## BiNb3O10 (P-1), element: O
DFT (r2SCAN) results
energy of a vacancy of O in a face: -0.31 eV